Simulation summary

OsAl (Pm-3m), Fe migration by the vacancy mechanism, on Os's site, paired with a vacancy of Os, rich limits set by the pure elements or spontaneous vacancies, ignoring other compounds
functional: r2SCAN
remark: this method missed its lab check; an upper bound; diffusion in real samples may be far faster
diffusion activation energy at the equilibrium vacancy concentration under Os-rich conditions: 4.24 eV
diffusion activation energy at the equilibrium vacancy concentration under Al-rich conditions: 3.35 eV